Computed values

Mn2Fe6N9H (space group R3m)
functional: r²SCAN
formation energy: -0.17 eV/atom

ScCoGe (space group P-62m)
functional: r²SCAN
volume: 15.6 Å³/atom

Sr4PdSe3 (space group R-3m)
functional: r2SCANh
formation energy: -1.91 eV/atom

RhIrCu2 (space group P4mm)
functional: r²SCAN
density: 13.67 g/cm³
energy above competing phases: 55 meV/atom
cohesive energy: 5.03 eV/atom
states at Fermi level: 0.80 per eV per atom

MnRh2Zn (space group Fm-3m)
functional: r²SCAN
largest atomic moment: 3.74 μB
magnetisation: 0.00 T
size of the spin polarisation at Fermi level: 0.00 %
lead of parallel spins over the best other order: -158 meV per magnetic atom

Li16Ca6Pd7 (space group Fm-3m)
functional: r²SCAN
net magnetic moment: 0.00 μB/atom

YBiAl2O6 (space group P21/m)
functional: r²SCAN
bulk modulus: 199 GPa

CoGeTe (space group R3)
functional: r²SCAN
remark: the magnetic order is undecided
net magnetic moment: 0.00 μB/atom